Task: estimate the r²SCAN+rVV10 result for Sn6TeSe2S3 (C2/m).
Answer: nearest neighbours (Sn–S) 2.67 Å, nearest neighbours (Sn–Se) 2.77 Å and nearest neighbours (Sn–Te) 3.13 Å

Q: What does DFT (r2SCAN) give for Y2Au4Zn3In (P-4m2)?
A: The nearest neighbours (Au–Zn) is 2.47 Å, the nearest neighbours (Au–In) is 2.74 Å and the nearest neighbours (Y–Au) is 3.18 Å.

Q: What does DFT (r2SCAN) give for AgO2F (C2221)?
A: The nearest neighbours (O–O) is 1.24 Å, the nearest neighbours (Ag–O) is 2.28 Å and the nearest neighbours (Ag–F) is 2.33 Å.

Q: What does r²SCAN+rVV10 give for BaCdI4 (I41/amd)?
A: The nearest neighbours (Cd–I) is 2.78 Å and the nearest neighbours (Ba–I) is 3.48 Å.

Q: What does DFT (r2SCAN) give for In2O3 (C2/m)?
A: The nearest neighbours (In–O) is 2.06 Å.

Task: estimate the DFT (r2SCAN) result for Ti2Co4GaGe (R-3m).
Answer: nearest neighbours (Co–Ge) 2.49 Å, nearest neighbours (Ti–Co) 2.50 Å and nearest neighbours (Co–Ga) 2.52 Å

Task: estimate the DFT (r2SCAN) result for La4CTe (C2/c).
Answer: nearest neighbours (La–C) 2.57 Å and nearest neighbours (La–Te) 3.26 Å

Q: What does r²SCAN+U+rVV10 give for PdFe2CsBr8 (P1)?
A: The nearest neighbours (Fe–Br) is 2.34 Å, the nearest neighbours (Pd–Br) is 2.59 Å and the nearest neighbours (Cs–Br) is 3.55 Å.

Task: estimate the r²SCAN+rVV10 result for Ac2YTl3Te6 (C2/m).
Answer: nearest neighbours (Y–Te) 3.12 Å, nearest neighbours (Ac–Te) 3.31 Å and nearest neighbours (Tl–Te) 3.43 Å

Q: What does DFT (r2SCAN) give for In2Zr6C (P4/mmm)?
A: The nearest neighbours (Zr–C) is 2.28 Å, the nearest neighbours (Zr–Zr) is 3.13 Å and the nearest neighbours (Zr–In) is 3.19 Å.

Q: What does r²SCAN+rVV10 give for Au6Tl4S5 (P31m)?
A: The nearest neighbours (Au–S) is 2.32 Å, the nearest neighbours (Tl–S) is 3.04 Å and the nearest neighbours (Tl–Au) is 3.17 Å.

Task: estimate the DFT (r2SCAN) result for Al5Rh4Mn (P4/mmm).
Answer: nearest neighbours (Rh–Al) 2.56 Å and nearest neighbours (Mn–Al) 2.64 Å

Q: What does r²SCAN+rVV10 give for AgTl2ICl6 (C2/m)?
A: The nearest neighbours (Ag–Cl) is 2.42 Å, the nearest neighbours (I–Cl) is 2.54 Å and the nearest neighbours (Tl–Cl) is 3.02 Å.

Task: estimate the DFT (r2SCAN) result for CsAcPtO3 (C2/m).
Answer: nearest neighbours (Pt–O) 2.04 Å, nearest neighbours (Ac–O) 2.51 Å and nearest neighbours (Cs–O) 3.02 Å

Task: estimate the DFT (r2SCAN) result for ZnPt2La2 (P4/mbm).
Answer: nearest neighbours (Pt–Pt) 2.90 Å, nearest neighbours (La–Pt) 2.91 Å and nearest neighbours (Pt–Zn) 3.02 Å

Q: What does DFT (r2SCAN) give for Tl9Rb5 (P-62m)?
A: The nearest neighbours (Tl–Tl) is 3.11 Å and the nearest neighbours (Rb–Tl) is 3.77 Å.

Q: What does r²SCAN+rVV10 give for Ag5Te3 (I4/mcm)?
A: The nearest neighbours (Ag–Te) is 2.71 Å.

Q: What does DFT (r2SCAN) give for Sc2SbP (R-3m)?
A: The nearest neighbours (Sc–P) is 2.69 Å and the nearest neighbours (Sc–Sb) is 2.91 Å.

Task: estimate the r²SCAN+U result for CrYb2Na3O6 (C2/m).
Answer: nearest neighbours (Cr–O) 2.06 Å, nearest neighbours (Yb–O) 2.22 Å and nearest neighbours (Na–O) 2.37 Å

Task: estimate the r²SCAN+rVV10 result for C18H20N6O10 (C2).
Answer: nearest neighbours (C–C) 1.38 Å

Q: What does DFT (r2SCAN) give for TiNi14Si (P4/mmm)?
A: The nearest neighbours (Ni–Ni) is 2.44 Å, the nearest neighbours (Ni–Si) is 2.47 Å and the nearest neighbours (Ti–Ni) is 2.48 Å.

Q: What does DFT (r2SCAN) give for ZnRh2Mg8 (C2/m)?
A: The nearest neighbours (Mg–Rh) is 2.66 Å and the nearest neighbours (Mg–Zn) is 2.80 Å.

Q: What does r²SCAN+rVV10 give for BaTlBr3 (Cmcm)?
A: The nearest neighbours (Ba–Br) is 3.16 Å and the nearest neighbours (Tl–Br) is 3.25 Å.

Task: estimate the DFT (r2SCAN) result for PaNiKS3 (Cmcm).
Answer: nearest neighbours (Ni–S) 2.25 Å, nearest neighbours (Pa–S) 2.66 Å and nearest neighbours (K–S) 3.19 Å